First-principles data

Task: estimate the DFT-PBE result for LiCu₃In₂ [P6̄m2].
Answer: electronic density of states near the Fermi level (within about 0.4 eV) 0.371 states/eV per atom and energy per atom referenced to the P3̄m1 atomic arrangement -7.667 meV/atom

Q: What does DFT-PBEsol give for WTi₂SiO₈ [Pm]?
A: The electronic density of states near the Fermi level (within about 0.4 eV) is 0.343 states/eV per atom.

Q: What does vdW-DF-cx give for W₃ReS₈ [P6̄m2]?
A: The electronic density of states near the Fermi level (within about 0.4 eV) is 0.249 states/eV per atom.

Q: What does revTPSS give for Hf₄Al₃C₆ [P6₃/mmc]?
A: The electronic density of states near the Fermi level (within about 0.4 eV) is 0.082 states/eV per atom.

Task: estimate the PBE+D3(BJ) result for Hf₃V₂Se₈Te₂ [P3m1] (under uniaxial strain of +1.5% in the [11̄00] direction).
Answer: electronic density of states near the Fermi level (within about 0.4 eV) 0.482 states/eV per atom, degree of spin polarisation around E_F 56.36 %, largest single-site spin moment (m_max) 1.357 Bohr magnetons, energy relative to the unstrained structure 1.319 meV/atom and uniaxial normal stress (compression negative) 1.248 GPa

Task: estimate the DFT (LDA) result for WSTe [Pm].
Answer: electronic density of states near the Fermi level (within about 0.4 eV) 0.278 states/eV per atom

Q: What does r2SCAN+D3(BJ) give for Rb₄Au₇Sn₂ [R3̄m] (+1.5% uniaxial deformation along [0001], cell otherwise fixed)?
A: The electronic density of states near the Fermi level (within about 0.4 eV) is 0.246 states/eV per atom.

Task: estimate the DFT (r2SCAN) result for Co4Cu3Al7 [P3m1].
Answer: electronic density of states near the Fermi level (within about 0.4 eV) 0.432 states/eV per atom, degree of spin polarisation around E_F -28.16 % and largest single-site spin moment (m_max) 1.532 Bohr magnetons